Computed values

vdW-DF-cx predicts that ordered InTe₀.₅S₀.₅ (P3m1, trigonal) has a net magnetization of 0.00 Bohr magnetons per atom.

HSE gives Ca₂O₇Sb₂ (Fd-3m, cubic) a calculated direct band gap of 1.44 eV.

r²SCAN predicts that Pt₃Si (Pnma, orthorhombic) has a formation enthalpy of -0.53 eV per atom. In the lab, Pt3Si (phase not stated) shows a formation enthalpy of -211 kJ/mol (298 K).

r²SCAN gives La₅Pb₃Se (P6₃/mcm, hexagonal) an average volume per atom of 32.9 A^3/atom.

HSE gives LiNbO3-type LiO₃Ta a calculated direct band gap of 5.44 eV, a mass per unit volume of 7.46 g cm⁻³ and an energy relative to competing phases of -38 meV/atom. Experimentally, it has a smallest direct gap of 4.9 eV (298 K) and a density of 7.454 g/cm³ (R3c).

r2SCAN+U predicts that a NiO₆P₂(0 0 1) slab (C2/c, monoclinic) has a surface formation energy of 0.85 J m⁻².

r²SCAN gives Ti3RhC2 (P63/mmc) an average volume per atom of 11.8 A^3/atom.

optB86b-vdW predicts that K2Cd(CO3)2 (R-3m) has a net magnetization of 0.00 Bohr magnetons per atom.

r2SCAN+rVV10 predicts that MgSnBi2 (I-42d) has a formation enthalpy of -0.03 eV per atom.

full matrix elements in PBEsol, on HSE06's bands predicts that In₂MgTe₄ (I-4, tetragonal) has a hole mobility calculated with full matrix elements of 81 cm² V⁻¹ s⁻¹.

r2SCAN's bands fitted to HSE06's (with spin-orbit coupling) gives As₂Ba₃P (P-62m, hexagonal) a HSE06+SOC band gap of the bands used of 0.91 eV.

HSE predicts that AlCu₂GaO₄ (P-3m1, trigonal) has a calculated direct band gap of 3.92 eV, a mass per unit volume of 5.71 g cm⁻³ and an energy relative to competing phases of 10 meV/atom.

HSEsol predicts that In₂MgS₄ (P4₁22, tetragonal) has a calculated band gap of 2.11 eV.

r²SCAN gives O₆PbPd₃ (Cmmm, orthorhombic) a K_0 of 179 GPa.

r2SCAN+rVV10 predicts that a S₂Tl₃(0 0 1) slab (P2₁, monoclinic) has an ionization energy of 4.65 eV.

r²SCAN predicts that a GeSc₃Te₂(1 0 2) slab (Fddd, orthorhombic) has a vacuum work function of 3.62 eV.

r2SCAN+rVV10 gives InOTm₃ (Pm-3m, cubic) a formation enthalpy of -1.62 eV per atom.

G₀W₀@r2SCAN gives TiWNi6 (Pmm2) (start: r²SCAN) a G0W0 quasiparticle lifetime of electrons 2 eV above the Fermi level of 7.1 fs, a λ_IMFP of electrons at an energy of 2 eV (G0W0) of 1.1 nm, a G0W0 quasiparticle lifetime of holes 2 eV below the Fermi level of 3.3 fs, a hole IMFP at 2 eV (G0W0) of 0.4 nm and a λ_IMFP of electrons at an energy of 5 eV (G0W0) of 1.0 nm.

HSE gives ZrSnSe4 (P-3m1) a calculated direct band gap of 1.79 eV, a mass per unit volume of 5.07 g cm⁻³ and an energy relative to competing phases of 0 meV/atom.

r²SCAN predicts that NiSi3P4 (I-42m) has a mass per unit volume of 3.20 g cm⁻³, an energy relative to competing phases of -13 meV/atom and an E_coh of 4.32 eV per atom.

r²SCAN predicts that BiO₄Sb (P-1, triclinic) has a BTE-calculated LTC along the a axis at 300 K using r2SCAN of 2.80 W/(m·K), a κ_lat,b (300 K, BTE, r2SCAN) of 2.99 W/(m·K), a phonon thermal conductivity along the c axis at 300 K from r2SCAN Boltzmann transport calculations of 2.41 W/(m·K), a phonon MFP at 50% of cumulative κ_L at 300 K from the Boltzmann transport equation with r2SCAN of 34.6 nm, a r2SCAN-BTE orientationally averaged lattice thermal conductivity at 300 K in the isotopically pure limit of 2.70 W/(m·K) and a proportion of heat-carrying phonon scattering due to four-phonon interactions in an r2SCAN BTE calculation at 300 K of 8.8 %.

r²SCAN gives Sc4Pd2In5 (Pbam) an average volume per atom of 21.1 A^3/atom.

r²SCAN predicts that Cr5Si (Cmmm) has a net magnetization of 0.00 Bohr magnetons per atom.

HSE predicts that O₉Sc₄Sr₃ (R3, rhombohedral) (temperature: 300) has a lattice thermal cond. κ_latt ∥ c (T = 300 K, HSE06, Boltzmann eq.) of 2.78 W/(m·K).